{"formula": "CaSrF4", "sg": "R-3m", "case": "(11-20) surface, 7.9 Å film", "xc": "GGA-PBEsol", "surface energy γ [J/m^2]": 0.56}
{"formula": "N₄Nb₂TaZr", "sg": "P3m1", "case": "Sb(Ta) center, substitution level 1/4", "xc": "GGA-PBEsol", "lattice parameter a [Å]": 3.022, "c-axis length [Å]": 11.08, "mean dopant-site bond length (CN = 6) [Å]": 2.358, "ΔV/V (per-atom volumes) [%]": 2.186}
{"formula": "AlInN₂", "sg": "P4̄m2", "xc": "GGA-PBEsol", "ρ_calc [g/cm3]": 5.523, "average nearest-neighbor distance ⟨d_NN⟩ [Å]": 1.975, "average bond length from In to its 4 closest atoms [Å]": 2.139, "average bond length from Al to its 4 closest atoms [Å]": 1.921}
{"formula": "Co₂Si₂Zr", "sg": "I4/mmm", "case": "(100)-oriented surface, 5.6 Å thick layer", "xc": "LDA", "DOS near E_F (about ±0.2 eV) [states/eV per atom]": 1.035}
{"formula": "Li2FCl", "sg": "P3m1", "xc": "optB88-vdW", "computed VBM–CBM gap [eV]": 5.13}
{"formula": "BaIn₃NaP₄", "sg": "P4̄3m", "xc": "PET-MAD-S 1.6 (machine-learned potential)", "volume per atom [Å^3/atom]": 29.0}
{"formula": "C₂GeSi₂Sn", "sg": "Imm2", "case": "(100)-oriented surface, 9.3 Å thick layer", "xc": "GGA-PBEsol", "surface energy γ [J/m^2]": 1.68}
{"formula": "PbSnSSe", "sg": "R3m", "case": "neutral Se-on-Sn antisite, 28-atom cell, from the pure elements", "xc": "GGA-PBE", "defect formation enthalpy ΔH_f [eV]": 1.81}
{"formula": "C₂GeSi₃", "sg": "Pm", "xc": "PW91", "remark": "doubtful: it includes the strain energy of another functional's geometry", "formation energy per atom [eV/atom]": 0.34}
{"formula": "In₃PSb₂", "sg": "Cm", "case": "V(P)[0] center, calculated in a cell of 30 atoms", "xc": "PBEsol+D3", "remark": "doubtful", "M_tot per cell [μB]": 0.132, "maximum atom-resolved spin moment [μB]": 0.021}
{"formula": "As₂CaHf", "sg": "R3̄m", "case": "Oᵢ[0] center, in-plane biaxial strain of -0.5%, (0001) orientation (pseudocubic {111}), 28-atom simulation cell", "xc": "GGA-PBEsol", "DOS near E_F (about ±0.4 eV) [states/eV per atom]": 0.195}
{"formula": "CN₂Nb₂V", "sg": "I4/mmm", "xc": "r²SCAN", "computed VBM–CBM gap [eV]": 0.00}
{"formula": "Al₂AsGa₂P₃", "sg": "Cm", "case": "(010)-oriented surface, 7.9 Å thick layer", "xc": "GGA-PBEsol", "ionization potential [eV]": 5.42}
{"formula": "B₂Te₅", "sg": "I4/m", "case": "(100)-oriented surface, 12.0 Å thick layer", "xc": "r²SCAN+D3(BJ)-ATM+SOC", "remark": "doubtful: it includes the strain energy of another functional's geometry", "surface energy γ [J/m^2]": 0.32}
{"formula": "FeSTe", "sg": "Pmn2₁", "xc": "GGA-PBEsol", "transverse sound velocity v_t of the polycrystalline aggregate [km/s]": 3.669, "θ_D^el [K]": 473.1}
{"formula": "β-GaHO₂", "sg": "Pmn2₁", "xc": "GGA-PBE", "ρ_calc [g/cm3]": 5.175, "average nearest-neighbor distance ⟨d_NN⟩ [Å]": 1.394, "lattice parameter a [Å]": 3.005, "cell length b [Å]": 4.393, "c-axis length [Å]": 4.994, "average bond length from Ga to its 6 closest atoms [Å]": 2.035, "observed": "GaHO2 (orthorhombic, Pnma): density = 5.23 g/cm³ (298 K)"}
{"formula": "GeSiO4", "sg": "P21/c", "case": "(001) surface, 7.1 Å film", "xc": "GGA-PBE", "surface energy γ [J/m^2]": 1.34}
{"formula": "InMo₃Te₃", "sg": "P6₃/m", "case": "Se(Te) center, 16.7% Se-doped", "xc": "GGA-PBE", "lattice parameter a [Å]": 9.619, "c-axis length [Å]": 4.588, "mean dopant-site bond length (CN = 4) [Å]": 2.674, "ΔV/V (per-atom volumes) [%]": -1.638}
{"formula": "CoNiB2", "sg": "Pmn21", "case": "(100) surface, 8.9 Å film", "xc": "MACE-MPA-0 (machine-learned potential)", "surface energy γ [J/m^2]": 2.64}
{"formula": "marcasite-type NiSb₂", "case": "(010)-oriented surface, 15.7 Å thick layer", "xc": "r²SCAN", "average nearest-neighbor distance ⟨d_NN⟩ [Å]": 2.511, "extent of the slab's atomic coordinates along the surface normal [Å]": 14.38, "closest atom–atom distance [Å]": 2.462}
{"formula": "AlInSe₄Zn", "sg": "I4̄", "case": "V(Al)[0] center, vs. pure elements, 35 atoms/cell", "xc": "r²SCAN+rVV10", "remark": "doubtful: it includes the strain energy of another functional's geometry", "defect formation enthalpy ΔH_f [eV]": 5.52}
{"formula": "CaF₄Hg", "sg": "Cmmm", "xc": "PET-MAD-S 1.6 (machine-learned potential)", "volume per atom [Å^3/atom]": 16.3}
{"formula": "FNZr", "sg": "F4̄3m", "xc": "GGA-PBEsol", "lattice parameter a [Å]": 5.150, "ρ_calc [g/cm3]": 6.042, "average nearest-neighbor distance ⟨d_NN⟩ [Å]": 2.230, "closest atom–atom distance [Å]": 2.230}
{"formula": "AsClO₄Y₄", "sg": "P2/m", "case": "N(O) center (site 1 of 2), 25% N-doped", "xc": "r²SCAN", "lattice parameter a [Å]": 6.674, "cell length b [Å]": 3.749, "c-axis length [Å]": 7.079, "mean dopant-site bond length (CN = 4) [Å]": 2.246, "ΔV/V (per-atom volumes) [%]": 2.938}